At the r2SCAN+D3(BJ) level, W3MoS2Se6 (P3m1, no. 156) (remark: without LO-TO splitting) shows a top optical phonon of 425 cm-1.